Calculations on a Zn atom (neighbours O at 1.95, 1.97, 2.05 and 2.43 Å; nearest metal Ga at 2.70 Å; 1.87 Å from the defect) at an O vacancy holding one H (charge 0; as H on metal; the missing O was bonded to 2 Ga and 1 Zn; nearest metals Ga at 1.7 Å, Zn at 1.9 Å, Ga at 1.9 Å, Ga at 2.9 Å and Zn at 3.5 Å) in amorphous In-Ga-Zn oxide (In:Ga:Zn = 1:3:2) with r²SCAN (remark: a learned potential made the glass; this form is never the stable one in HSE06) yield a s contribution to the local spin moment in the PAW sphere of 0.036 electrons, a n_p↑ − n_p↓ within the atomic PAW sphere of 0.048 electrons and a local d spin magnetization in the PAW sphere of 0.018 electrons.
Calculations on an In atom (neighbours O at 2.07, 2.12, 2.16, 2.27 and 2.30 Å; H at 2.06 Å; nearest metal Zn at 3.00 Å; 2.06 Å from the defect) at interstitial H (charge 0; as H on metal; nearest metals Zn at 1.7 Å, In at 2.1 Å, In at 2.5 Å, Zn at 2.9 Å and Zn at 3.0 Å) in amorphous oxide of In and Zn in the atomic ratio 1:2 with HSE06 on r2SCAN geometries (remark: a learned potential made the glass; the structure isn't a minimum in HSE06; this form is never the stable one in HSE06) yield a s contribution to the local spin moment in the PAW sphere of -0.007 electrons, a n_p↑ − n_p↓ within the atomic PAW sphere of -0.001 electrons and a local d spin magnetization in the PAW sphere of 0.012 electrons.
With r²SCAN, we obtain for a Zn atom (neighbours O at 1.93, 1.97 and 2.03 Å; nearest metal Zn at 2.78 Å; 1.8 Å from the defect) at an O vacancy (charge +1; the missing O was bonded to 4 Zn; nearest metals Zn at 1.8 Å, Zn at 2.2 Å, Zn at 2.2 Å, Zn at 2.5 Å and Zn at 3.3 Å) in amorphous Ga-Zn oxide (Ga:Zn = 1:2) (remark: a learned potential made the glass; it may ionize in a larger cell; this form is never the stable one in HSE06) a s contribution to the local spin moment in the PAW sphere of 0.042 electrons, a n_p↑ − n_p↓ within the atomic PAW sphere of 0.023 electrons and a local d spin magnetization in the PAW sphere of 0.006 electrons.
With r²SCAN, we obtain for a Ga atom (neighbours O at 1.82, 1.82 and 1.87 Å; nearest metal In at 3.20 Å; 1.78 Å from the defect) with the most spin in its sphere at an O vacancy (charge +1; the missing O was bonded to 1 In and 2 Ga; nearest metals Ga at 1.8 Å, Ga at 2.1 Å, In at 2.6 Å, Ga at 3.3 Å and Zn at 3.6 Å) in a-InGaZnO (In:Ga:Zn = 3:2:1) (remark: a learned potential made the glass; it may ionize in a larger cell; this form is never the stable one in HSE06) a s contribution to the local spin moment in the PAW sphere of 0.084 electrons, a n_p↑ − n_p↓ within the atomic PAW sphere of 0.092 electrons and a local d spin magnetization in the PAW sphere of 0.005 electrons.
Calculations on an O atom (neighbours Ga at 1.87 Å (which has 3 O), Ga at 1.88 Å (4 O), In at 2.21 Å (6 O); 2.9 Å from the defect) at an O vacancy (charge +1; the missing O was bonded to 3 In and 1 Ga; nearest metals Ga at 1.8 Å, In at 2.3 Å, In at 2.6 Å, In at 2.7 Å and Ga at 3.6 Å) in amorphous oxide of In and Ga in the atomic ratio 1:1 with r²SCAN (remark: a learned potential made the glass; this form is never the stable one in HSE06) yield a s contribution to the local spin moment in the PAW sphere of 0.007 electrons and a n_p↑ − n_p↓ within the atomic PAW sphere of 0.055 electrons.
Calculations on a Zn atom (neighbours O at 1.96, 1.99, 2.08 and 2.17 Å; H at 1.68 Å; nearest metal In at 2.96 Å; 1.68 Å from the defect) at interstitial H (charge 0; as H on metal; nearest metals Zn at 1.7 Å, Zn at 2.0 Å, Zn at 2.5 Å, In at 2.6 Å and Zn at 3.0 Å) in amorphous In-Ga-Zn oxide (In:Ga:Zn = 5:1:6) with LAK on r2SCAN geometries (remark: a learned potential made the glass; the structure isn't a minimum in HSE06; this form is never the stable one in HSE06) yield a s contribution to the local spin moment in the PAW sphere of -0.009 electrons, a n_p↑ − n_p↓ within the atomic PAW sphere of -0.004 electrons and a local d spin magnetization in the PAW sphere of 0.083 electrons.
Calculations on a Ga atom (neighbours O at 1.79, 1.83 and 1.93 Å; nearest metal Zn at 2.82 Å; 1.78 Å from the defect) with the most spin in its sphere at an O vacancy (charge +1; the missing O was bonded to 1 Ga and 2 Zn; nearest metals Ga at 1.8 Å, Zn at 1.8 Å, Zn at 1.8 Å, Zn at 3.1 Å and Zn at 3.4 Å) in amorphous oxide of Ga and Zn in the atomic ratio 1:5 with HSE06 on r2SCAN geometries (remark: a learned potential made the glass; this form is never the stable one in HSE06) yield a s contribution to the local spin moment in the PAW sphere of 0.055 electrons, a n_p↑ − n_p↓ within the atomic PAW sphere of 0.071 electrons and a local d spin magnetization in the PAW sphere of 0.014 electrons.
Calculations on an In atom (neighbours O at 2.04, 2.10, 2.12, 2.21 and 2.24 Å; nearest metal In at 3.21 Å; 3.35 Å from the defect) at an O vacancy holding two H (charge +1; as two H on metals; the missing O was bonded to 3 In and 1 Zn; nearest metals In at 2.2 Å, In at 2.2 Å, In at 2.5 Å, Zn at 2.6 Å and In at 3.3 Å) in amorphous oxide of In and Zn in the atomic ratio 2:1 with r²SCAN (remark: a learned potential made the glass; the structure isn't a minimum in HSE06; this form is never the stable one in HSE06) yield a s contribution to the local spin moment in the PAW sphere of 0.000 electrons, a n_p↑ − n_p↓ within the atomic PAW sphere of 0.003 electrons and a local d spin magnetization in the PAW sphere of 0.002 electrons.
Calculations on an In atom (neighbours O at 2.01, 2.06, 2.14, 2.26, 2.36 and 2.51 Å; nearest metal Ga at 3.01 Å; 5.23 Å from the defect) at an O vacancy (charge +1; the missing O was bonded to 2 Ga and 1 Zn; nearest metals Ga at 1.8 Å, Ga at 2.0 Å, Zn at 2.5 Å, Zn at 3.1 Å and In at 3.3 Å) in amorphous InGaZnO4 quenched at 270 K/ps with r²SCAN (remark: a learned potential made the glass; this form is never the stable one in HSE06) yield a s contribution to the local spin moment in the PAW sphere of 0.001 electrons, a n_p↑ − n_p↓ within the atomic PAW sphere of 0.000 electrons and a local d spin magnetization in the PAW sphere of 0.000 electrons.
With HSE06 on r2SCAN geometries, we obtain for an In atom (neighbours O at 2.02, 2.10, 2.20, 2.21 and 2.26 Å; nearest metal Ga at 3.16 Å; 2.41 Å from the defect) at an O vacancy (charge +1; the missing O was bonded to 3 In and 1 Ga; nearest metals Ga at 1.9 Å, In at 2.1 Å, In at 2.4 Å, In at 2.5 Å and In at 3.7 Å) in amorphous oxide of In and Ga in the atomic ratio 3:1 (remark: a learned potential made the glass; this form is never the stable one in HSE06) a s contribution to the local spin moment in the PAW sphere of 0.003 electrons, a n_p↑ − n_p↓ within the atomic PAW sphere of 0.000 electrons and a local d spin magnetization in the PAW sphere of 0.002 electrons.
Calculations on an In atom (neighbours O at 2.11, 2.13, 2.13, 2.28, 2.32 and 2.38 Å; nearest metal Ga at 3.06 Å; 5.18 Å from the defect) at an O vacancy (charge +1; the missing O was bonded to 1 In, 1 Ga and 1 Zn; nearest metals Ga at 1.8 Å, Zn at 1.9 Å, In at 2.4 Å, Zn at 3.3 Å and Zn at 3.4 Å) in a-InGaZnO (In:Ga:Zn = 2:1:2) with LAK on r2SCAN geometries (remark: a learned potential made the glass; this form is never the stable one in HSE06) yield a s contribution to the local spin moment in the PAW sphere of 0.001 electrons, a n_p↑ − n_p↓ within the atomic PAW sphere of 0.001 electrons and a local d spin magnetization in the PAW sphere of 0.000 electrons.
With LAK on r2SCAN geometries, we obtain for a Ga atom (neighbours O at 1.84, 1.86 and 1.97 Å; nearest metal Zn at 3.02 Å; 1.81 Å from the defect) with the most spin in its sphere at an O vacancy (charge +1; the missing O was bonded to 2 Ga and 1 Zn; nearest metals Ga at 1.8 Å, Zn at 2.0 Å, Ga at 2.7 Å, Ga at 3.2 Å and Ga at 3.7 Å) in amorphous Ga-Zn oxide (Ga:Zn = 5:1) (remark: a learned potential made the glass; this form is never the stable one in HSE06) a s contribution to the local spin moment in the PAW sphere of 0.133 electrons, a n_p↑ − n_p↓ within the atomic PAW sphere of 0.104 electrons and a local d spin magnetization in the PAW sphere of 0.001 electrons.
Calculations on an In atom (neighbours O at 2.03, 2.12, 2.15, 2.16 and 2.47 Å; nearest metal Ga at 3.10 Å; 2.49 Å from the defect) at an O vacancy (charge +1; the missing O was bonded to 3 In and 1 Zn; nearest metals In at 1.4 Å, In at 2.5 Å, In at 2.6 Å, Zn at 2.6 Å and Zn at 3.6 Å) in a-InGaZnO (In:Ga:Zn = 2:1:1) with LAK on r2SCAN geometries (remark: a learned potential made the glass; it may ionize in a larger cell; this form is never the stable one in HSE06) yield a s contribution to the local spin moment in the PAW sphere of 0.014 electrons, a n_p↑ − n_p↓ within the atomic PAW sphere of 0.003 electrons and a local d spin magnetization in the PAW sphere of 0.002 electrons.
With r²SCAN, we obtain for an O atom (neighbours In at 2.12 Å (which has 5 O), In at 2.21 Å (4 O), In at 2.23 Å (6 O), In at 2.24 Å (6 O); 2.43 Å from the defect) at an O vacancy holding one H (charge 0; as H on metal; the missing O was bonded to 2 In, 1 Ga and 1 Zn; nearest metals In at 2.0 Å, In at 2.1 Å, In at 2.5 Å, Zn at 2.6 Å and Ga at 3.2 Å) in a-InGaZnO (In:Ga:Zn = 3:1:1) (remark: a learned potential made the glass; this form is never the stable one in HSE06) a s contribution to the local spin moment in the PAW sphere of 0.007 electrons and a n_p↑ − n_p↓ within the atomic PAW sphere of 0.068 electrons.
With HSE06 on r2SCAN geometries, we obtain for a Zn atom (neighbours O at 1.98, 1.99, 2.12, 2.12 and 2.27 Å; nearest metal Zn at 2.85 Å; 2.8 Å from the defect) at interstitial H (charge 0; as H on metal; nearest metals Zn at 1.7 Å, Ga at 1.9 Å, Ga at 2.6 Å, Zn at 2.8 Å and Ga at 3.4 Å) in amorphous Ga-Zn oxide (Ga:Zn = 2:1) (remark: a learned potential made the glass; the structure isn't a minimum in HSE06; this form is never the stable one in HSE06) a s contribution to the local spin moment in the PAW sphere of -0.001 electrons, a n_p↑ − n_p↓ within the atomic PAW sphere of -0.001 electrons and a local d spin magnetization in the PAW sphere of 0.000 electrons.
With HSE06 on r2SCAN geometries, we obtain for an O atom (neighbours Ga at 1.87 Å (which has 4 O), Ga at 1.92 Å (5 O), Ga at 1.99 Å (6 O); 2.27 Å from the defect) at an O vacancy holding one H (charge 0; as H on metal; the missing O was bonded to 4 Ga; nearest metals Ga at 1.6 Å, Ga at 2.0 Å, Ga at 2.2 Å, Ga at 2.2 Å and Ga at 3.3 Å) in amorphous Ga2O3 (remark: a learned potential made the glass; it may ionize in a larger cell; this form is never the stable one in HSE06) a s contribution to the local spin moment in the PAW sphere of 0.005 electrons and a n_p↑ − n_p↓ within the atomic PAW sphere of 0.039 electrons.
Calculations on a Ga atom (neighbours O at 1.88, 1.90, 1.98, 1.98 and 2.01 Å; nearest metal Ga at 2.88 Å; 4.74 Å from the defect) at an O vacancy holding one H (charge 0; as H on metal; the missing O was bonded to 3 Ga; nearest metals Ga at 1.9 Å, Ga at 1.9 Å, Ga at 2.0 Å, Ga at 3.1 Å and Ga at 3.6 Å) in amorphous oxide of In and Ga in the atomic ratio 1:5 with r²SCAN (remark: a learned potential made the glass; this form is never the stable one in HSE06) yield a s contribution to the local spin moment in the PAW sphere of 0.003 electrons, a n_p↑ − n_p↓ within the atomic PAW sphere of 0.001 electrons and a local d spin magnetization in the PAW sphere of 0.000 electrons.
With r²SCAN, we obtain for an H atom (neighbours Zn at 1.58 Å (which has 3 O), Zn at 1.71 Å (4 O); nearest O at 2.51 and 2.73 Å) at an O vacancy holding one H (charge 0; as H on metal; the missing O was bonded to 1 Ga and 2 Zn; nearest metals Zn at 1.5 Å, Zn at 2.1 Å, Ga at 2.7 Å, Ga at 3.0 Å and Ga at 3.4 Å) in amorphous oxide of Ga and Zn in the atomic ratio 1:1 (remark: a learned potential made the glass; this form is never the stable one in HSE06) a s contribution to the local spin moment in the PAW sphere of 0.003 electrons.
With LAK on r2SCAN geometries, we obtain for a Zn atom (neighbours O at 1.90, 1.92, 1.99 and 2.12 Å; nearest metal Ga at 2.83 Å; 6.59 Å from the defect) at an O vacancy (charge +1; the missing O was bonded to 3 In and 1 Zn; nearest metals In at 2.3 Å, In at 2.4 Å, Zn at 2.5 Å, In at 2.8 Å and Ga at 3.0 Å) in a-InGaZnO (In:Ga:Zn = 2:1:3) (remark: a learned potential made the glass; this form is never the stable one in HSE06) a s contribution to the local spin moment in the PAW sphere of -0.002 electrons, a n_p↑ − n_p↓ within the atomic PAW sphere of -0.002 electrons and a local d spin magnetization in the PAW sphere of 0.004 electrons.
With r²SCAN, we obtain for an In atom (neighbours O at 2.14, 2.16, 2.19, 2.30, 2.37 and 2.40 Å; nearest metal Zn at 3.27 Å; 4.62 Å from the defect) at an O vacancy (charge +1; the missing O was bonded to 2 In and 1 Zn; nearest metals In at 1.9 Å, In at 2.0 Å, Zn at 2.1 Å, Zn at 3.4 Å and Zn at 3.4 Å) in amorphous oxide of In and Zn in the atomic ratio 1:1 (remark: a learned potential made the glass; it may ionize in a larger cell; this form is never the stable one in HSE06) a s contribution to the local spin moment in the PAW sphere of 0.003 electrons, a n_p↑ − n_p↓ within the atomic PAW sphere of 0.001 electrons and a local d spin magnetization in the PAW sphere of 0.000 electrons.
With HSE06 on r2SCAN geometries, we obtain for an In atom (neighbours O at 2.10, 2.12, 2.14, 2.20, 2.23 and 2.27 Å; nearest metal In at 3.07 Å; 4.95 Å from the defect) at an O vacancy (charge +1; the missing O was bonded to 1 Ga and 3 Zn; nearest metals Ga at 1.6 Å, Zn at 2.0 Å, Zn at 2.1 Å, Zn at 2.3 Å and Zn at 3.3 Å) in amorphous In-Ga-Zn oxide (In:Ga:Zn = 1:1:2) (remark: a learned potential made the glass; this form is never the stable one in HSE06) a s contribution to the local spin moment in the PAW sphere of 0.002 electrons, a n_p↑ − n_p↓ within the atomic PAW sphere of 0.001 electrons and a local d spin magnetization in the PAW sphere of 0.001 electrons.
Calculations on an O atom (neighbours Zn at 2.05 Å (which has 4 O), Zn at 2.08 Å (4 O), In at 2.17 Å (3 O), In at 2.22 Å (6 O); 3.12 Å from the defect) at an O vacancy (charge +1; the missing O was bonded to 2 In and 1 Ga; nearest metals In at 1.5 Å, Ga at 2.6 Å, In at 2.7 Å, Zn at 3.2 Å and In at 4.7 Å) in amorphous In-Ga-Zn oxide (In:Ga:Zn = 4:1:1) with r²SCAN (remark: a learned potential made the glass; this form is never the stable one in HSE06) yield a s contribution to the local spin moment in the PAW sphere of 0.005 electrons and a n_p↑ − n_p↓ within the atomic PAW sphere of 0.059 electrons.
Calculations on an O atom (neighbours Ga at 1.84 Å (which has 4 O), Ga at 1.86 Å (4 O), Zn at 2.08 Å (5 O); 2.91 Å from the defect) at an O vacancy (charge +1; the missing O was bonded to 3 Ga and 1 Zn; nearest metals Ga at 1.7 Å, Ga at 2.0 Å, Ga at 2.4 Å, Zn at 2.6 Å and Ga at 3.6 Å) in a-InGaZnO (In:Ga:Zn = 1:4:1) with r²SCAN (remark: a learned potential made the glass; this form is never the stable one in HSE06) yield a s contribution to the local spin moment in the PAW sphere of 0.003 electrons and a n_p↑ − n_p↓ within the atomic PAW sphere of 0.052 electrons.
Calculations on an O atom (neighbours Zn at 1.91 Å (which has 3 O), Zn at 1.97 Å (4 O), Zn at 2.01 Å (4 O), Zn at 2.03 Å (3 O); 2.7 Å from the defect) at an O vacancy (charge +1; the missing O was bonded to 4 Zn; nearest metals Zn at 1.9 Å, Zn at 2.1 Å, Zn at 2.3 Å, Zn at 3.1 Å and In at 3.5 Å) in amorphous In-Ga-Zn oxide (In:Ga:Zn = 1:1:4) with LAK on r2SCAN geometries (remark: a learned potential made the glass; this form is never the stable one in HSE06) yield a s contribution to the local spin moment in the PAW sphere of 0.010 electrons and a n_p↑ − n_p↓ within the atomic PAW sphere of 0.088 electrons.
Calculations on an In atom (neighbours O at 2.10, 2.13, 2.17, 2.18 and 2.20 Å; nearest metal Ga at 3.06 Å; 5.06 Å from the defect) at an O vacancy (charge +1; the missing O was bonded to 1 Ga and 2 Zn; nearest metals Zn at 1.8 Å, Ga at 1.8 Å, Ga at 2.8 Å, Zn at 2.9 Å and Zn at 3.4 Å) in a-InGaZnO (In:Ga:Zn = 1:3:6) with LAK on r2SCAN geometries (remark: a learned potential made the glass; it may ionize in a larger cell; this form is never the stable one in HSE06) yield a s contribution to the local spin moment in the PAW sphere of 0.003 electrons, a n_p↑ − n_p↓ within the atomic PAW sphere of 0.001 electrons and a local d spin magnetization in the PAW sphere of 0.000 electrons.
Calculations on an In atom (neighbours O at 2.04, 2.10, 2.17, 2.26, 2.37 and 2.41 Å; nearest metal Ga at 2.96 Å; 5.94 Å from the defect) at an O vacancy holding one H (charge 0; as H on metal; the missing O was bonded to 2 In and 1 Ga; nearest metals Ga at 1.8 Å, In at 2.2 Å, In at 2.3 Å, Ga at 3.0 Å and Ga at 3.4 Å) in amorphous In-Ga oxide (In:Ga = 1:2) with r²SCAN (remark: a learned potential made the glass; this form is never the stable one in HSE06) yield a s contribution to the local spin moment in the PAW sphere of 0.002 electrons, a n_p↑ − n_p↓ within the atomic PAW sphere of 0.001 electrons and a local d spin magnetization in the PAW sphere of 0.000 electrons.
Calculations on an In atom (neighbours O at 2.07, 2.11, 2.21, 2.23 and 2.28 Å; nearest metal Ga at 2.98 Å; 3.61 Å from the defect) at an O vacancy holding one H (charge 0; as H on metal; the missing O was bonded to 1 In and 2 Ga; nearest metals Ga at 1.9 Å, In at 2.6 Å, Ga at 2.7 Å, In at 3.0 Å and In at 3.6 Å) in amorphous In-Ga-Zn oxide (In:Ga:Zn = 1:2:1) with LAK on r2SCAN geometries (remark: a learned potential made the glass; this form is never the stable one in HSE06) yield a s contribution to the local spin moment in the PAW sphere of 0.001 electrons, a n_p↑ − n_p↓ within the atomic PAW sphere of -0.001 electrons and a local d spin magnetization in the PAW sphere of 0.001 electrons.
Calculations on an H atom (neighbours Ga at 1.63 Å (which has 3 O), In at 2.07 Å (4 O); nearest O at 2.61 and 2.69 Å) at an O vacancy holding one H (charge 0; as H on metal; the missing O was bonded to 1 In and 2 Ga; nearest metals Ga at 1.9 Å, In at 1.9 Å, Ga at 2.1 Å, Ga at 3.1 Å and Ga at 3.6 Å) in a-InGaZnO (In:Ga:Zn = 2:3:1) with r²SCAN (remark: a learned potential made the glass; this form is never the stable one in HSE06) yield a s contribution to the local spin moment in the PAW sphere of 0.024 electrons.